Simulation summary

| formula | theory | remark | Cr_Cu–V_Cu pair migration barrier [eV] |
|---|---|---|---|
| Cr migration in bulk Cu | r²SCAN | this method missed its lab check | 0.75 |